Calculated properties

Calculations on ScTe2Tl (No. 166) with r2SCAN+rVV10 yield a DOS(EF) (with SOC) of 0.009 per eV per atom.
With DFT-r2SCAN, we obtain for RuS8Ta4 (No. 194) a DOS(EF) (with SOC) of 0.19 per eV per atom and an atomisation energy per atom including spin-orbit effects of 5.76 eV per atom.
Calculations on SSc6Te2 (No. 12) with DFT-r2SCAN yield a DOS(EF) (with SOC) of 0.71 per eV per atom.
Calculations on AuGaPt2 (No. 123) with DFT-r2SCAN yield a DOS(EF) (with SOC) of 0.14 per eV per atom.
Calculations on Bi6O12Ru (No. 2) with DFT-r2SCAN yield a DOS(EF) (with SOC) of 0.17 per eV per atom.
Calculations on YbNi2P2 (I4/mmm) with DFT-r2SCAN yield a DOS(EF) (with SOC) of 0.80 per eV per atom.
With DFT-r2SCAN, we obtain for FeB-type HfSi a DOS(EF) (with SOC) of 0.17 per eV per atom and an atomisation energy per atom including spin-orbit effects of 6.20 eV per atom.
Calculations on SrZnOsO5 (P-1) with DFT-r2SCAN yield a DOS(EF) (with SOC) of 0.28 per eV per atom.
With DFT-r2SCAN, we obtain for CaPtSbO6 (P-31c) a DOS(EF) (with SOC) of 0.60 per eV per atom.
With DFT-r2SCAN, we obtain for CTlZr2 MAX phase a DOS(EF) (with SOC) of 0.32 per eV per atom.
With DFT-r2SCAN, we obtain for Ba3IrO9Ru2 (No. 166) a DOS(EF) (with SOC) of 0.20 per eV per atom.
With r2SCAN+rVV10, we obtain for michenerite (BiPdTe) a DOS(EF) (with SOC) of 0.50 per eV per atom.
Calculations on Sb4Se3Te3 (No. 8) with r2SCAN+rVV10 yield a DOS(EF) (with SOC) of 0.00 per eV per atom.
With DFT-r2SCAN, we obtain for SSb3Zr5 (No. 193) a DOS(EF) (with SOC) of 0.50 per eV per atom.
Calculations on NTaTi (No. 156) with DFT-r2SCAN yield a DOS(EF) (with SOC) of 0.24 per eV per atom and an atomisation energy per atom including spin-orbit effects of 6.92 eV per atom.
Calculations on Pt2S3 (No. 166) with r2SCAN+rVV10 yield a DOS(EF) (with SOC) of 0.21 per eV per atom and an atomisation energy per atom including spin-orbit effects of 4.46 eV per atom.